Simulation summary

| formula | symmetry | system | functional | remark | result |
|---|---|---|---|---|---|
| MgRh4ZnGa2 | P4/mmm | - | r²SCAN | - | lattice parameter a 4.257 Å; lattice parameter c 6.027 Å; D_calc 9.742 g cm⁻³; mean NN distance 2.599 Å; mean nearest-neighbour (NN) distance of magnesium for a coordination number of 8 2.626 Å |
| HfZr2Ru9C3 | P-3m1 | - | MS1 | doubtful: it includes the strain energy of another functional's geometry | E_mix (ref. HfRu3C and ZrRu3C, both Pm-3m) 0.260 meV/atom |
| Hf3Cu2Zn3 | P-62m | neutral Xe at an interstitial site (Xe_i), 24-atom cell | PBEsol | - | density of states within about 0.4 eV of the Fermi energy 0.583 states/eV per atom |
| MnRhSb | F-43m | (110) surface, 8.5 Å film | r²SCAN | - | mean NN distance 2.570 Å; height difference between the highest and lowest nuclei in the film 6.583 Å; shortest interatomic distance 2.527 Å |